Calculated properties

LDA gives the (101̄0) surface plane of Cd₃SSe₂ in #186 (3.7-Å-thick slab) an ionization potential of 5.85 eV.
HISS predicts that a two-dimensional crystal of GaIn₃Se₃S has an ionization potential of 6.79 eV.